Simulation summary

Formula, System, Theory, Remark, Ge 3d5/2 XPS binding energy referred to the vacuum level of the surface before adsorption and calibrated to a single measured peak [eV], Ge 3d5/2 chemical shift referenced to the substrate's own Ge 3d5/2 line [eV], Ge 3d5/2 BE shift from the substrate line (initial-state part only) [eV], Final-state component of the Ge 3d5/2 CLS (referenced to the substrate line) [eV]
"bare Ge(100), with buckled dimers (p(2×2))", "surface Ge atom (bonded to H and 3 Ge; 0.4 Å below the adsorbate-free surface's top heavy atom) beside reacted HCl (split into Cl (on Ge) and H (on Ge)), coverage 0.78 per nm²", r²SCAN ΔSCF on r²SCAN+rVV10 geometries, a 3p hole stands in for the 3d one; other products may be lower, 34.00, 0.20, 0.03, 0.17